First-principles data

With HSE06, we obtain for triclinic Ga4Te5Se (P1) a mass per unit volume of 5.304 g/cm^3, a mean NN distance of 2.539 Å, an a-axis length of 7.189 Å, a lattice constant b of 7.222 Å, a c lattice constant of 7.242 Å and an average distance between Se and its 2 nearest neighbours of 2.366 Å.

With r2SCAN, we obtain for tetragonal FeRuAg2O8 (I-4) a mass per unit volume of 5.678 g/cm^3, a mean NN distance of 1.813 Å, an a-axis length of 5.059 Å, a c lattice constant of 11.44 Å and an average distance between Fe and its 4 nearest neighbours of 1.662 Å.

Calculations on orthorhombic Li8SnGeO8 (Amm2) with PBEsol yield a mass per unit volume of 3.442 g/cm^3, a mean NN distance of 1.886 Å, an a-axis length of 6.199 Å, a lattice constant b of 7.971 Å, a c lattice constant of 7.320 Å and an average distance between Ge and its 4 nearest neighbours of 1.782 Å.

With PBEsol, we obtain for monoclinic FeNi2B2 (C2/m) a mass per unit volume of 7.598 g/cm^3, a mean NN distance of 1.969 Å, an average distance between Fe and its 4 nearest neighbours of 2.033 Å and an average distance between Ni and its 4 nearest neighbours of 2.133 Å.

With PBEsol, we obtain for triclinic Ba4NiPt7P12 (P-1) a mass per unit volume of 7.412 g/cm^3, a mean NN distance of 2.385 Å, an a-axis length of 5.730 Å, a lattice constant b of 8.205 Å, a c lattice constant of 11.65 Å and an average distance between Pt and its 4 nearest neighbours of 2.332 Å.

Calculations on MnSeO4 (Cmcm) with r2SCAN yield a mass per unit volume of 4.169 g/cm^3, a mean NN distance of 1.727 Å, an a-axis length of 5.573 Å, a lattice constant b of 8.351 Å, a c lattice constant of 6.774 Å and an average distance between Se and its 4 nearest neighbours of 1.659 Å. As measured, MnSeO4 (Cmcm) has a density of 4.311 g/cm³ (α, NiSO4 type, X-ray density).

Calculations on orthorhombic TaNbNi2Si2 (Pmn2_1) with r2SCAN yield a mass per unit volume of 9.298 g/cm^3, a mean NN distance of 2.396 Å, an a-axis length of 3.669 Å, a lattice constant b of 6.197 Å, a c lattice constant of 7.028 Å and an average distance between Nb and its 11 nearest neighbours of 2.744 Å.

With r2SCAN, we obtain for La2Mn2Rh3B4 (Fmmm) a mass per unit volume of 7.989 g/cm^3, a mean NN distance of 2.296 Å, an a-axis length of 5.427 Å, a lattice constant b of 9.988 Å, a c lattice constant of 11.34 Å and an average distance between Mn and its 4 nearest neighbours of 2.103 Å.

Calculations on triclinic CaScMg4Cu4 (P-1) with PBEsol yield a mass per unit volume of 3.718 g/cm^3, a mean NN distance of 2.577 Å, an a-axis length of 5.306 Å, a lattice constant b of 6.494 Å, a c lattice constant of 6.496 Å and an average distance between Ca and its 6 nearest neighbours of 2.927 Å.

With r2SCAN, we obtain for Al2TeSSe (Cc) a mass per unit volume of 3.380 g/cm^3, a mean NN distance of 2.372 Å, an a-axis length of 10.44 Å, a lattice constant b of 9.763 Å, a c lattice constant of 7.255 Å and a lattice angle β of the conventional cell of 129.0 deg.

With r2SCAN, we obtain for monoclinic PdCo2AuIn6 (Pm) a mass per unit volume of 9.589 g/cm^3, a mean NN distance of 2.699 Å, an a-axis length of 5.471 Å, a lattice constant b of 4.486 Å, a c lattice constant of 7.833 Å and a lattice angle β of the conventional cell of 91.08 deg.

Calculations on monoclinic As4O2Se3S (Cm) with HSE06+D3 yield a mass per unit volume of 4.820 g/cm^3, a mean NN distance of 2.128 Å, an a-axis length of 10.93 Å, a lattice constant b of 3.900 Å, a c lattice constant of 9.938 Å and a lattice angle β of the conventional cell of 102.4 deg.